| formula | space group | case | method | remark | result |
|---|---|---|---|---|---|
| IrAl | Pm3̄m, #221 | Ge_Al at the (110) APB, shift vector 1/2[11̄1], laterally offset from the ideal fault structure | RPBE on r2SCAN geometries | not checked against measurements; the reference site may not be converged | segregation energy (on the site nearest the fault plane, negative if bound) -1.182 eV |
| BP | F4̄3m, #216 | Se replacing P at the coherent twin interface with (111) twin plane, rotation-type twin, total supercell charge +1 | PBEsol on rescaled r2SCAN geometries (VASP) | not checked against measurements; uncertain by about 0.005 eV from the potential step across the fault | segregation energy (on the site nearest the fault plane, negative if bound, from the side of the polar fault on which the guest's energy is lower) 0.013 eV; segregation energy (on the lowest site near the fault, negative if bound, from the side of the polar fault on which the guest's energy is lower) -0.004 eV |
| SiC | F-43m | P on C's site at the extrinsic stacking fault on (111), charge +1 | r2SCAN meta-GGA | not checked against measurements | segregation energy (on the site nearest the fault plane, negative if bound, from the side of the polar fault on which the guest's energy is lower) 0.084 eV; segregation energy (on the lowest site near the fault, negative if bound, from the side of the polar fault on which the guest's energy is lower) 0.034 eV |
| InP | F4̄3m, #216 | Mn_In at the (110) APB, laterally displaced from the ideal structure, net charge -1 e (e > 0) | PBEsol on r2SCAN geometries | not checked against measurements | segregation energy (on the site nearest the fault plane, negative if bound) 0.289 eV; segregation energy (on the lowest site near the fault, negative if bound) -0.050 eV |
| AlN | P6₃mc, #186 | substitutional Ca on the Al site at the (101̄0) IDB*, net charge -1 e | HSE06 on r2SCAN geometries | not checked against measurements | segregation energy (on the site nearest the fault plane, negative if bound) -0.130 eV |
| single Cl-for-Ti substitution 2.8 Å deep in the Si/Ti-terminated C54-TiSi₂(131) slab | - | shortest axis a, longest axis c, chlorine relaxes out of the lattice site | r2SCAN+rVV10 on rescaled rev-vdW-DF2 geometries | the same calculation in rev-vdW-DF2 missed its lab check on pure metals; metastable, as a structure with a displaced host atom lies over 1 eV lower; reference state: a host atom moved far off its site; reference state: metastable, as a structure with a displaced host atom lies lower | segregation energy (from the like site 4.6 Å deep, negative if this site is favored) -0.12 eV |
| InN | P6₃mc, #186 | substitutional Mn on the In site at the (101̄0) IDB*, net charge -1 e | r2SCAN meta-GGA | not checked against measurements; the charge may not stay on the guest | segregation energy (on the site nearest the fault plane, negative if bound) -0.063 eV |
| Nb | Im3̄m, #229 | Sn replacing Nb at the coherent twin interface with (112) twin plane, after a lateral shift from the ideal structure | r2SCAN meta-GGA | not checked against measurements; the reference site may not be converged | segregation energy (on the site nearest the fault plane, negative if bound) -0.034 eV |
| Rh | Fm3̄m, #225 | Zr substituting for Rh at the unstable stacking fault for 1/6[112̄] slip on (111) | PBEsol on r2SCAN geometries | not checked against measurements | segregation energy (on the site nearest the fault plane, negative if bound) -0.159 eV; segregation energy (on the lowest site near the fault, negative if bound) -0.146 eV |
| GaSb | F4̄3m, #216 | Y_Ga at the ISF on the (111) plane, net charge 0 e | PBEsol on r2SCAN geometries | not checked against measurements | segregation energy (on the site nearest the fault plane, negative if bound) -0.186 eV |
| substitutional F at the Co site 0.1 Å below the Co/Si-terminated CoSi(100) surface | - | fluorine relaxes away from the ideal site | RPBE on rescaled rev-vdW-DF2 geometries | the same calculation in rev-vdW-DF2 missed its lab check on pure metals; metastable, as the impurity lies lower away from the site | segregation energy (from the like site 4.3 Å deep, negative if this site is favored) -3.93 eV |
| BAs | F4̄3m, #216 | Mg replacing B at the coherent twin interface with (111) twin plane, rotation-type twin, total supercell charge -1 | HSE06 on r2SCAN geometries (VASP) | not checked against measurements; uncertain by about 0.005 eV from the potential step across the fault | segregation energy (on the site nearest the fault plane, negative if bound, from the side of the polar fault on which the guest's energy is lower) -0.080 eV; segregation energy (on the lowest site near the fault, negative if bound, from the side of the polar fault on which the guest's energy is lower) -0.136 eV |
| Ir | Fm-3m | Re on Ir's site at the coherent twin boundary on (111) | RPBE on r2SCAN geometries | not checked against measurements; the reference site may not be converged | segregation energy (on the site nearest the fault plane, negative if bound) -0.078 eV |
| Mo | Im3̄m, #229 | Sn substituting for Mo at the unstable stacking fault for 1/2[111̄] slip on (112) | RPBE on r2SCAN geometries | not checked against measurements | segregation energy (on the site nearest the fault plane, negative if bound) -0.777 eV |
| WSi₂ | I4/mmm, #139 | Pd replacing W at a stacking fault with (110) fault plane, fault vector 1/4[11̄1] | r2SCAN meta-GGA | not checked against measurements | segregation energy (on the site nearest the fault plane, negative if bound) 0.478 eV; segregation energy (on the lowest site near the fault, negative if bound) -0.293 eV |
| NiAl | Pm3̄m, #221 | Nb_Ni at the (112) APB, fault vector 1/2[111̄] | RPBE on r2SCAN geometries | not checked against measurements; may be too low, as whole planes slid | segregation energy (on the site nearest the fault plane, negative if bound) -1.039 eV |
| ZnO | P6₃mc, #186 | H interstitial at the (0001) I2 stacking fault, net charge +1 e | PBEsol on r2SCAN geometries | not checked against measurements | segregation energy (on the lowest site in the fault, negative if bound, from the side of the polar fault on which the guest's energy is lower) 0.020 eV; segregation energy (on the lowest site near the fault, negative if bound, from the side of the polar fault on which the guest's energy is lower) -0.007 eV |
| TiN | Fm3̄m, #225 | V substituting for Ti at the unstable stacking fault for 1/2[11̄0] slip on (110) | r2SCAN meta-GGA | not checked against measurements | segregation energy (on the site nearest the fault plane, negative if bound) -0.091 eV |
| In in place of one Ir atom 0.6 Å below the Si-terminated IrSi(011) surface | - | axes b < a < c, In relaxes off the site | RPBE on rescaled rev-vdW-DF2 geometries | the same calculation in rev-vdW-DF2 missed its lab check on pure metals; reference state: a whole plane shifted sideways, so it may depend on the slab's size | segregation energy (from the like site 3.5 Å deep, negative if this site is favored) -1.36 eV |
| C | Fd3̄m, #227 | Sb replacing C at the coherent twin interface with (111) twin plane, defect charge 0, associated charge carrier included, high-doping limit | HSE06 on r2SCAN geometries | not checked against measurements; the cell has little or no gap | segregation energy (on the site nearest the fault plane, negative if bound) -0.283 eV |
| Ru | Fm-3m | Sb on Ru's site at the intrinsic stacking fault on (111) | r2SCAN (VASP) | not checked against measurements; the reference site may not be converged | segregation energy (on the site nearest the fault plane, negative if bound) 0.781 eV; segregation energy (on the lowest site near the fault, negative if bound) -0.052 eV |
| AlAs | F4̄3m, #216 | N_As at the ISF on the (111) plane, net charge 0 e | r2SCAN meta-GGA | not checked against measurements | segregation energy (on the site nearest the fault plane, negative if bound) 0.007 eV; segregation energy (on the lowest site near the fault, negative if bound) -0.004 eV; change in the fault energy per 1% of sites (estimated for a dilute random solution) -1.0 mJ/m² |
| InAs | F4̄3m, #216 | Sn_As at the (110) APB, laterally displaced from the ideal structure, net charge -1 e (e > 0) | PBEsol on r2SCAN geometries | not checked against measurements; the reference site may not be converged | segregation energy (on the site nearest the fault plane, negative if bound) -0.475 eV |
| GaN | P6₃mc, #186 | substitutional Ca solute on the Ga site at the (0001) deformation fault (I2), net charge -1 e | PBEsol on r2SCAN geometries | not checked against measurements | segregation energy (on the site nearest the fault plane, negative if bound, from the side of the polar fault on which the guest's energy is lower) 0.239 eV; segregation energy (on the lowest site near the fault, negative if bound, from the side of the polar fault on which the guest's energy is lower) 0.163 eV |